DFT (r2SCAN) gives a Ga atom (bonded to 4 O; 2.49 Å from the defect) at an O vacancy (charge +2; the missing O was bonded to 1 Ga and 3 Zn; nearest metals Zn at 2.1 Å, Zn at 2.4 Å, Ga at 2.5 Å, Ga at 2.9 Å and Zn at 3.2 Å) in a-InGaZnO (In:Ga:Zn = 1:3:6) (remark: not checked against measurements; a learned potential made the glass; the structure isn't a minimum in HSE06; includes a lasting rearrangement of the glass; without the cell's charged background, about 0.2 eV higher per unit of positive charge; with the core hole its sign may differ) an initial-state ΔBE(Ga 1s) vs. the Ga mean in the defect-free film of -0.15 eV and a ΔEB(Ga 1s, initial state) with respect to the same site in the defect-free cell of -0.10 eV.
DFT (r2SCAN) gives a Ga atom (bonded to 4 O; 2.19 Å from the defect) at interstitial H (charge -1; as a hydroxyl; nearest metals Ga at 2.2 Å, In at 2.6 Å, In at 2.6 Å, Zn at 2.9 Å and In at 3.4 Å) in amorphous phase of InGaZnO4 (270 K/ps quench) (remark: not checked against measurements; a learned potential made the glass; it may ionize in a larger cell; metals trap two of the electrons, and in HSE06 such forms are almost never as stable as charge +1; without the cell's charged background, about 0.2 eV higher per unit of positive charge; with the core hole its sign may differ) an initial-state ΔBE(Ga 1s) vs. the Ga mean in the defect-free film of -0.21 eV and a ΔEB(Ga 1s, initial state) with respect to the same site in the defect-free cell of -0.17 eV.
DFT (r2SCAN) gives a Ga atom (bonded to 4 O and 1 H; to 4 O without the defect; 1.74 Å from the defect) at interstitial H (charge -1; as H on metal; nearest metals Zn at 1.7 Å, Ga at 1.7 Å, Zn at 2.3 Å, Zn at 2.7 Å and Ga at 3.1 Å) in a-InGaZnO (In:Ga:Zn = 4:1:1) (remark: not checked against measurements; a learned potential made the glass; usually not the lowest form at this charge; without the cell's charged background, about 0.2 eV higher per unit of positive charge; with the core hole its sign may differ) an initial-state ΔBE(Ga 1s) vs. the Ga mean in the defect-free film of -0.10 eV and a ΔEB(Ga 1s, initial state) with respect to the same site in the defect-free cell of -0.12 eV.
DFT (r2SCAN) predicts that a Ga atom (with a share of the trapped electrons; neighbours O at 1.92, 1.93 and 1.94 Å; nearest metal Zn at 2.46 Å; 1.74 Å from the defect) at an O vacancy (charge 0; the missing O was bonded to 1 In, 1 Ga and 1 Zn; nearest metals Zn at 1.5 Å, Ga at 1.7 Å, In at 2.7 Å, Zn at 3.2 Å and Zn at 3.4 Å) in a-InGaZnO (In:Ga:Zn = 5:1:6) (remark: not checked against measurements; a learned potential made the glass; it may ionize in a larger cell; with the core hole its sign may differ) has an initial-state ΔBE(Ga 1s) vs. the Ga mean in the defect-free film of -0.15 eV and a ΔEB(Ga 1s, initial state) with respect to the same site in the defect-free cell of -0.03 eV.
DFT (r2SCAN) predicts that a Ga atom (with a share of the trapped electrons; neighbours O at 1.92, 1.93, 2.00 and 2.15 Å; nearest metal Ga at 2.44 Å; 1.85 Å from the defect) at an O vacancy (charge 0; the missing O was bonded to 3 Ga; nearest metals Ga at 1.5 Å, Ga at 1.8 Å, Ga at 2.1 Å, Ga at 3.2 Å and Ga at 3.5 Å) in amorphous In-Ga oxide (In:Ga = 1:5) (remark: not checked against measurements; a learned potential made the glass; with the core hole its sign may differ) has an initial-state ΔBE(Ga 1s) vs. the Ga mean in the defect-free film of -0.13 eV and a ΔEB(Ga 1s, initial state) with respect to the same site in the defect-free cell of -0.17 eV.
DFT (r2SCAN) predicts that a Ga atom (bonded to 4 O; 3.37 Å from the defect) at an O vacancy holding one H (charge -1; as H on metal; the missing O was bonded to 1 In, 1 Ga and 2 Zn; nearest metals Ga at 1.5 Å, Zn at 1.9 Å, Zn at 2.6 Å, In at 2.7 Å and Ga at 3.6 Å) in a-InGaZnO (In:Ga:Zn = 1:3:2) (remark: not checked against measurements; a learned potential made the glass; it may ionize in a larger cell; metals trap two of the electrons, and in HSE06 such forms are almost never as stable as charge +1; without the cell's charged background, about 0.2 eV higher per unit of positive charge; with the core hole its sign may differ) has an initial-state ΔBE(Ga 1s) vs. the Ga mean in the defect-free film of -0.08 eV and a ΔEB(Ga 1s, initial state) with respect to the same site in the defect-free cell of -0.28 eV.
DFT (r2SCAN) gives a Ga atom (bonded to 4 O; 3.96 Å from the defect) at an O vacancy (charge 0; the missing O was bonded to 3 Ga; nearest metals Ga at 1.3 Å, Ga at 1.7 Å, Ga at 2.4 Å, Ga at 3.3 Å and Ga at 3.7 Å) in amorphous Ga2O3 (remark: not checked against measurements; a learned potential made the glass; with the core hole its sign may differ) an initial-state ΔBE(Ga 1s) vs. the Ga mean in the defect-free film of 0.20 eV and a ΔEB(Ga 1s, initial state) with respect to the same site in the defect-free cell of -0.01 eV.
DFT (r2SCAN) predicts that a Ga atom (neighbours O at 1.80, 1.83, 1.86 and 2.10 Å; nearest metal In at 2.92 Å; 3.09 Å from the defect) at an O vacancy (charge +2; the missing O was bonded to 2 In and 1 Ga; nearest metals In at 2.5 Å, In at 2.6 Å, Ga at 2.9 Å, Ga at 3.1 Å and In at 3.5 Å) in amorphous InGaO_x (In/Ga = 3/1) (remark: not checked against measurements; a learned potential made the glass; without the cell's charged background, about 0.2 eV higher per unit of positive charge; with the core hole its sign may differ) has an initial-state ΔBE(Ga 1s) vs. the Ga mean in the defect-free film of 0.35 eV and a ΔEB(Ga 1s, initial state) with respect to the same site in the defect-free cell of 0.29 eV.